1. AgScV2Te4 (P2_1/m), temperature: 300: Boltzmann equation in r2SCAN mean phonon Γ/ω (r2SCAN, 300 K) 4.9 %, relative coherence contribution to the lattice thermal conductivity at 300 K (r2SCAN) 25 %
2. K2SnSi3As6 (C2/c), temperature: 300: Boltzmann equation in r2SCAN mean phonon Γ/ω (r2SCAN, 300 K) 9.6 %
3. Ca3Ta2O8 (I4_1/a), temperature: 300: Boltzmann equation in r2SCAN mean phonon Γ/ω (r2SCAN, 300 K) 3.6 %, fraction of the phonon thermal conductivity carried by interband tunneling at 300 K (r2SCAN BTE) 36.29 %
4. YOF (P4/n), temperature: 300: Boltzmann equation in r2SCAN mean phonon Γ/ω (r2SCAN, 300 K) 9.4 %
5. La3SbO3 (C2/c), temperature: 300: Boltzmann equation in r2SCAN mean phonon Γ/ω (r2SCAN, 300 K) 1.8 %, relative coherence contribution to the lattice thermal conductivity at 300 K (r2SCAN) 10 %
6. Sr2CaOs9Pt3Sb36 (P-3), temperature: 300: Boltzmann equation in r2SCAN mean phonon Γ/ω (r2SCAN, 300 K) 3.0 %
7. CuGe2O5 (Pmma), temperature: 300: Boltzmann equation in r2SCAN+rVV10 mean phonon Γ/ω (r2SCAN, 300 K) 1.4 %, fraction of the phonon thermal conductivity carried by interband tunneling at 300 K (r2SCAN BTE) 1.98 %
8. NaTlAl2(CN2)4 (P2_12_12), temperature: 300: Boltzmann equation in r2SCAN mean phonon Γ/ω (r2SCAN, 300 K) 3.2 %, relative coherence contribution to the lattice thermal conductivity at 300 K (r2SCAN) 56 %
9. Cs4Hg3ZnIn2Al2Te12 (C2/c), temperature: 300: Boltzmann equation in r2SCAN mean phonon Γ/ω (r2SCAN, 300 K) 5.6 %, relative coherence contribution to the lattice thermal conductivity at 300 K (r2SCAN) 46 %
10. Na2CaTi3W3FeCo5As9 (Cm), temperature: 300: Boltzmann equation in r2SCAN mean phonon Γ/ω (r2SCAN, 300 K) 0.7 %, fraction of the phonon thermal conductivity carried by interband tunneling at 300 K (r2SCAN BTE) 5.28 %
11. SnMoO4 (P213), temperature: 300: Boltzmann equation in r2SCAN mean phonon Γ/ω (r2SCAN, 300 K) 10.6 %
12. SrCoN (P4/mmm), temperature: 300: Boltzmann equation in r2SCAN mean phonon Γ/ω (r2SCAN, 300 K) 1.0 %, fraction of the phonon thermal conductivity carried by interband tunneling at 300 K (r2SCAN BTE) 0.22 %